First-principles data

| formula | functional | nearest-neighbour I_ads–Al_surf distance [Å] | longest carbon-hydrogen bond length in the adsorbate [Å] | C-I bond length of the adsorbed species [Å] |
|---|---|---|---|---|
| CH3I adsorbed on Al-terminated Al3Ti(110) | rev-vdW-DF2 | 3.00 | 1.10 | 2.17 |